DFT results

## In2NiY (space group Cmcm)
r²SCAN+rVV10 results
K0: 93 GPa

## magnesium sulfide (space group F-43m)
Boltzmann equation in r²SCAN results
relative coherence contribution to the lattice thermal conductivity at room temperature (BTE, r2SCAN): 0.45 %
lattice thermal conductivity anisotropy ratio κ_max/κ_min at room temperature (BTE, r2SCAN): 1.00
minimum over directions of the lattice thermal conductivity κl at room temperature from r2SCAN Boltzmann transport: 43.36 W/(m·K)
mean fractional phonon linewidth ⟨Γ/ω⟩ at room temperature from r²SCAN: 0.6 %
directionally averaged lattice thermal conductivity κL at room temperature from the r2SCAN phonon BTE: 43.36 W/(m·K)

## schafarzikite-type NiO4Sb2 (210) surface
r²SCAN results
surface energy: 0.5 J m⁻²

## B7Ho3W (space group Cmcm)
r²SCAN results
V/N: 12 Å^3/atom